ωB97M-V//ωB97X-D3(BJ) predicts that the gas-phase dissociation P(NEt2)2(OH)⁺ → P(NEt2)2 + OH⁺ (remark: not checked against measurements) has a dissociation energy D_0 of 10.10 eV.

ωB97M-V//ωB97X-D3(BJ) predicts that the gas-phase dissociation MgCpCl⁻ → MgCl + Cp⁻ (remark: not checked against measurements) has a dissociation energy D_0 of 2.06 eV.

ωB97M-V//ωB97X-D3(BJ) gives the gas-phase dissociation Hf(NMe2)2(OH)2⁺ → Hf(NMe2)(OH)2 + NMe2⁺ (rearranged) (remark: not checked against measurements) a dissociation energy D_0 of 2.60 eV.

ωB97M-V//ωB97X-D3(BJ) predicts that the gas-phase dissociation MnCp(CO)2(PH3)⁻ (in loosely held pieces) → MnCp(CO)2⁻ + PH3 (remark: not checked against measurements; the double hybrid and the other functionals disagree) has a dissociation energy D_0 of 0.18 eV.

ωB97M-V//ωB97X-D3(BJ) predicts that the gas-phase dissociation TeH(OtBu)⁺ → Te(OtBu) + H⁺ (remark: not checked against measurements; the ion is at best metastable) has a dissociation energy D_0 of 8.05 eV.

ωB97M-V//ωB97X-D3(BJ) gives the gas-phase dissociation MgCp(OSiMe3)⁺ (rearranged) → Mg(OSiMe3)⁺ (rearranged) + Cp (remark: not checked against measurements) a dissociation energy D_0 of 1.99 eV.

ωB97M-V//ωB97X-D3(BJ) predicts that the gas-phase dissociation NbF5(py)⁻ → NbF4(py)⁻ + F (py: pyridine) (remark: not checked against measurements) has a dissociation energy D_0 of 5.51 eV.

ωB97M-V//ωB97X-D3(BJ) gives the gas-phase dissociation Se(OiPr)2⁻ → Se(OiPr)⁻ + OiPr (remark: not checked against measurements) a dissociation energy D_0 of 1.44 eV.

ωB97M-V//ωB97X-D3(BJ) predicts that the gas-phase dissociation Hf(OMe)4(PMe3)⁺ → Hf(OMe)4 + PMe3⁺ (remark: not checked against measurements) has a dissociation energy D_0 of 0.89 eV.

ωB97M-V//ωB97X-D3(BJ) predicts that the gas-phase dissociation TiCl4(py)⁻ → TiCl3(py) + Cl⁻ (py: pyridine) (remark: not checked against measurements; far from the other functionals) has a dissociation energy D_0 of 2.04 eV.

ωB97M-V//ωB97X-D3(BJ) gives the gas-phase dissociation Cu(nacnac)(OH2)⁺ → Cu(nacnac) + H2O⁺ (nacnac: N,N'-dimethyl-2,4-pentanediiminato) (remark: not checked against measurements; a structure keeps a stray imaginary mode) a dissociation energy D_0 of 6.74 eV.

ωB97M-V//ωB97X-D3(BJ) predicts that the gas-phase dissociation AsMe2(SiMe3)⁺ → AsMe2⁺ + SiMe3 (remark: not checked against measurements) has a dissociation energy D_0 of 3.34 eV.